{"compound": "amorphous In-Zn mixed oxide with a molar In-to-Zn ratio of 1:2", "system": "In atom (neighbours O at 2.06, 2.07, 2.08 and 2.09 Å; H at 1.96 Å; nearest metal Zn at 2.85 Å; 1.96 Å from the defect) at interstitial H (charge 0; as H on metal; nearest metals Zn at 1.7 Å, In at 2.0 Å, Zn at 2.3 Å, In at 2.8 Å and In at 2.9 Å)", "method": "HSE06 on r2SCAN geometries", "remark": "a learned potential made the glass; the structure isn't a minimum in HSE06; this method's Ga and In couplings were 30 to 70% too small in two measured radicals; the isotropic part lacks core polarization; this form is never the stable one in HSE06", "¹¹⁵In isotropic hyperfine coupling constant [MHz]": -295, "¹¹⁵In hyperfine interaction along the principal axis of weakest coupling [MHz]": -258, "¹¹⁵In hyperfine interaction along the principal axis of second-strongest coupling [MHz]": -308, "largest-magnitude principal value of the ¹¹⁵In hyperfine tensor [MHz]": -321}
{"compound": "Mo(110) with no preadsorbed species", "system": "band of the up-and-down vibration of H bonded to three Mo (mixed with the in-plane vibration of H bonded to three Mo; one mode per cell) at the reacting site before the step F* + H* → HF (earlier: HF dissociates at a bond to H), 1.1 nm² per periodic cell", "method": "r2SCAN+rVV10", "participation of the named motion in the band [%]": 66}
{"compound": "Ru", "space_group": "Fm3̄m", "system": "shear displacement of 1/2[11̄0] across the (110) slip plane", "method": "LDA on r2SCAN geometries", "remark": "not checked against measurements", "unstable stacking fault energy γ_usf with relaxation only normal to the slip plane [mJ/m²]": 1582}
{"compound": "amorphous In-Ga mixed oxide with a molar In-to-Ga ratio of 1:1", "system": "O atom (bonded to 3 In and 1 Ga; 3.01 Å from the defect) at interstitial H (charge +1; as a hydroxyl; nearest metals Ga at 2.4 Å, In at 2.6 Å, Ga at 2.9 Å, In at 3.0 Å and In at 3.2 Å)", "method": "r²SCAN", "remark": "not checked against measurements; a learned potential made the glass; without the cell's charged background, about 0.2 eV higher per unit of positive charge; with the core hole its sign may differ", "initial-state O 1s core-level binding energy shift relative to the O average in the defect-free film [eV]": 0.16, "initial-state O 1s core-level shift (CLS) from the same atom's binding energy in the pristine structure [eV]": 0.15}